Simulation summary

rev-vdW-DF2 gives the band of the wag of BH2 bonded to Si (one mode per cell) at the reacting site after the step BH3(g) → BH2* + H* (at the two atoms of one dimer (bare Si and bare Si)) on clean Si(001)-(2×1) surface (slab model with a cell area of 2.4 nm²) (remark: the product may have lower forms) a harmonic normal-mode frequency of 822 cm^-1.
r2SCAN+rVV10 predicts that a gain peak (mostly the antisymmetric Si-O stretch of O bonded to two Si) in the infrared difference spectrum (after less before, reacting groups only, field normal to the surface, 20 cm-1 line width) of the step O-H* + SiH2I2 → O-SiH2I* + HI on a-SiO2 with 4.1 surface OH sites per nm² (slab model with a cell area of 1.5 nm²) (remark: such values missed their lab check in r2SCAN+rVV10; one small patch, and a learned potential made the glass; the product may have lower forms) has a harmonic normal-mode frequency of 1141 cm^-1.